Formula; System; Functional; Remark; ¹¹⁵In isotropic hyperfine coupling constant [MHz]; ¹¹⁵In HFCC (smallest-magnitude principal component) [MHz]; A_mid(¹¹⁵In) (hyperfine principal value of intermediate magnitude) [MHz]; A_max(¹¹⁵In) (hyperfine principal value of largest magnitude) [MHz]
a-InGaZnO4 obtained at a quenching rate of 270 K ps⁻¹; "In atom (neighbours O at 2.06, 2.15, 2.20, 2.37 and 2.37 Å; nearest metal Ga at 3.30 Å; 4.27 Å from the defect) at an O vacancy (charge +1; the missing O was bonded to 1 In and 2 Zn; nearest metals Zn at 1.9 Å, Zn at 2.0 Å, In at 2.7 Å, Ga at 3.6 Å and Zn at 3.6 Å)"; r2SCAN meta-GGA; "not checked against measurements; a learned potential made the glass; this method's Ga and In couplings were 30 to 70% too small in two measured radicals; the isotropic part lacks core polarization; this form is never the stable one in HSE06"; 65.9; 64.9; 65.0; 67.7